First-principles data

- bare TiSi2 (001) substrate (C54 phase), surface Ti atom (bonded to 7 Si, and to Cl of the adsorbate; 0.1 Å above the adsorbate-free surface's top heavy atom) beside reacted AlMeCl2 (inserted into a surface bond), adsorbed at an areal density of 0.64/nm²: r²SCAN ΔSCF on r²SCAN+rVV10 geometries (remark: its lab check passed, but had no case like this; the thin slab distorts; the surface is metastable, as it has a lower form; its calibration, in a metal, may not carry over; other products may be lower) core-level Ti 2p3/2 binding energy (from the Fermi level, calibrated to one measured line) 454.03 eV